Crystal  System  Theory  Remark  Result
reaction Co(acac)3* → Co(acac)2* + acac* on Si-terminated CoSi2(111) precovered with 4.0 Si per nm²  1.49 nm² cell, acac: acetylacetonate  optB88-vdW//rev-vdW-DF2  this method puts whole depositions too far uphill; the surface itself rearranges  reaction energy with each species adsorbed separately -1.35 eV
hydroxylated α-cristobalite SiO2(101) (single silanols, 4.9 OH/nm²)  band of the symmetric C-H stretch of CH3 bonded to N (4 modes per cell) at the reacting site after the step O-SiMe3* + ZrCp(NMe2)3 → O-Zr(C5H5)(NMe2)2* + SiMe3(NMe2) (earlier: SiMe3(NMe2) binds at O-H and loses NMe2 as HNMe2), slab model with a cell area of 1.6 nm²  r2SCAN+rVV10  such values missed their lab check in r2SCAN+rVV10; the product may have lower forms  position of the band's lowest-lying mode in the harmonic approximation 2944 1/cm; harmonic wave number of the uppermost mode in the band 2952 1/cm
layered hexagonal (held flat) GaN with Mg on 8.33% of the cation sites and Ti on 8.33% of the cation sites  clamped to the wurtzite phase's (0001) plane at +2% biaxial strain, one quasi-random Ga40Mg4Ti4N48 cell  r2SCAN+rVV10  -  Q_Bader(Ga), mean 1.70 e; Q_Bader(Mg), mean 1.70 e; Q_Bader(Ti), mean 2.06 e; Q_Bader(N), mean -1.73 e
dissociation of adsorbed Si3H8 into adsorbed SiH3SiHSiH3 and H on Co/Si-terminated CoSi(100) with 8.5 preadsorbed Cl atoms per nm²  periodic surface cell of 1.17 square nanometres  optB88-vdW//rev-vdW-DF2  the same calculation in rev-vdW-DF2 missed its lab check on clean surfaces' barriers; the surface itself rearranges; the layer rearranges into a higher form than its reference, and a lower one may exist; the barrier may be too low, as DFT didn't follow the whole path  reverse activation barrier from the separately adsorbed products 0.86 eV; Ea,app (from the gas-phase reactant) 1.20 eV
the reaction NH3* → NH2* + H* on Ru(10-15) precovered with 2.4 Me-amd per nm²  1.69 nm² cell, Me-amd: N,N'-dimethylacetamidinate  harmonic transition-state theory on r2SCAN+rVV10//rev-vdW-DF2  the same calculation in rev-vdW-DF2 missed its lab check on clean surfaces' barriers; any barrier to entering the layer is left out  log10 of the probability of reaction per impinging gas molecule at 300 °C, provided the layer does not block it -2.8
SnO2 (P42/mnm) with Se on 1.04% of the O sites (5.7×10²⁰ cm⁻³)  periodic array of neutral dopants, at the undoped r2SCAN lattice, site symmetry m, no spin-orbit coupling  r²SCAN  not checked against measurements; another form is close in energy, and other methods may prefer it  calculated centroid of the second-lowest in-gap impurity band, measured from the valence band maximum 0.63 eV; calculated lower band edge of the next-to-lowest impurity band in the gap, above EV 0.62 eV; calculated top of the second-lowest impurity band in the gap above the valence band edge 0.64 eV; fractional occupancy of the second-lowest impurity band within the band gap 100 %; second-lowest in-gap impurity-band weight on Se 45 %; fraction on the neighbours of Se of the second-lowest impurity band in the gap 5 %
single WS2 sheet  one impact of a neutral 25 eV Ar atom, normal incidence, on a line 0.49 Å from S at the top and 1.42 Å from W 1.6 Å below the top, slab at 0 K, depth measured down from the highest host atom, negative above it  r2SCAN molecular dynamics  one trajectory, not a mean  r(projectile–nearest atom) at t = 51.5 fs 2.31 angstrom; r(projectile–nearest atom) at t = 70.4 fs 2.62 angstrom; r(projectile–nearest atom) at t = 85.4 fs 2.87 angstrom; r(projectile–nearest atom) at t = 99 fs 3.19 angstrom; r(projectile–nearest atom) at t = 112.3 fs 3.71 angstrom
clean GaAs(111)A-(2×2) surface  reaction H2O(g) → OH* + H* (dissociative adsorption; OH goes to the Ga atom and H to the As atom) at two bonded surface atoms (bare Ga and bare As), 1.66 nm² simulation cell  transition-state theory on RPBE//r2SCAN+rVV10  r2SCAN+rVV10 missed its lab check on barriers  log10 of the rate in s⁻¹ per unoccupied site for gas-phase reactant at 1 Torr crossing the barrier at 400 °C -5.9; log10 of the rate in s⁻¹ per unoccupied site for gas-phase reactant at 1 Torr crossing the barrier at 550 °C -4.3; log10 of the rate in s⁻¹ per unoccupied site for gas-phase reactant at 1 Torr crossing the barrier at 700 °C -3.2
bare m-HfO2(-111) surface  Cl atom (in Cl3Ge; bonded to Ge) of reacted GeCl4 (split into Cl3Ge (on Hf and O) and Cl (on Hf)), coverage = 0.76/nm2  r2SCAN ΔSCF on r2SCAN+rVV10 geometries  its lab check passed, but had no case like this; other products may be lower  BE(Cl 2p3/2) relative to E_vac of the surface prior to adsorption (single-line experimental calibration) 205.64 eV
gaseous TiPhCl3  name: trichloro(phenyl)titanium  G0W0@ωB97X-D3(BJ)//ωB97X-D3(BJ)  not checked against measurements  BE of occupied level 7 (levels counted from the highest, degeneracies grouped) 12.7 eV; BE of occupied level 8 (levels counted from the highest, degeneracies grouped) 13.0 eV; BE of occupied level 9 (levels counted from the highest, degeneracies grouped) 13.1 eV; BE of occupied level 10 (levels counted from the highest, degeneracies grouped) 13.4 eV; BE of occupied level 11 (levels counted from the highest, degeneracies grouped) 14.0 eV; BE of occupied level 12 (levels counted from the highest, degeneracies grouped) 15.0 eV
amorphous Ga-Zn mixed oxide with a molar Ga-to-Zn ratio of 5:1  O atom (neighbours Ga at 1.85 Å (which has 4 O), Ga at 1.92 Å (5 O), Zn at 2.02 Å (4 O)), quenched structure 8, no defects, broadening of 1 eV, energy axis shifted so the ZnO peak matches experiment  r2SCAN with half a core hole  such values missed their lab check; a learned potential made the glass  rising-edge energy at 0.25 Mb in the O K-edge absorption spectrum 532.78 eV; normalized first moment of the O K-edge XAS spectrum over 528–548 eV 539.07 eV; O K-edge XAS peak position (1st of 3 peaks) 534.9 eV; position of the 2nd of 3 oxygen K-edge absorption peaks 538.5 eV; O K-edge absorption peak energy (3rd of 3 peaks) 540.6 eV
wurtzite GaN co-doped with Li (16.7% of cation sites) and Ta (16.7% of cation sites)  zero stress, one Ga32Li8Ta8N48 SQS supercell, coherent switching path through the planar layered-hexagonal structure  r2SCAN+rVV10  -  mean anion shift relative to the cation sublattice 1.156 angstrom; Z* of an anion averaged over its travel -2.95 e
gaseous AsMe2(OSiMe3)  name: dimethyl(trimethylsiloxy)arsine  G0W0@ωB97X-D3(BJ)//ωB97X-D3(BJ)  -  BE of occupied level 13 (levels counted from the highest, degeneracies grouped) 15.8 eV; BE of occupied level 14 (levels counted from the highest, degeneracies grouped) 18.4 eV
the gas-phase ligand exchange Ir(acac)3 + BH3 → IrH(acac)2 + BH2OC(CH3)(CHC(CH3)(O))  acac: acetylacetonate  r2SCAN-D4//ωB97X-D3(BJ)  not checked against measurements  298 K enthalpy of the transition structure for elementary step 2 of 2 on the singlet PES relative to infinitely separated reactants -39.5 kJ mol⁻¹
a bilayer of ZrSSe (S-Zr-Se from the bottom) on SnS2 in AbC BaC stacking  sites lettered from the bottom, anions in capitals, strained to a common lattice  HSE06 on r2SCAN+rVV10 geometries  not checked against measurements  absolute Γ-point VBM position (referenced to the vacuum above) -6.381 eV; layer-projected weight of the valence band maximum (VBM) on layer 1 from the bottom 0.00 %; layer-projected weight of the valence band maximum (VBM) on layer 2 from the bottom 100 %; CBM energy at the M point referenced to the top-surface vacuum level -5.068 eV; CBM weight on layer 1 from the bottom 10 %; CBM weight on layer 2 from the bottom 90 %
Zn_i point defect near the interface of a-HfO2 on a-In3GaZn2O8  2.7 Å into the amorphous In3GaZn2O8 from interface 2, bonded to 4 O at charge +2  HSE06  one site in one model; the defect moves or rebonds away from this site  total spin magnetization in charge state +2 0.00 μB; shortest bond length of the Zn atom, to O, charge state +2 1.916 angstrom; intrinsic atomic orbital (IAO) partial charge of Zn in charge state +2 1.50 e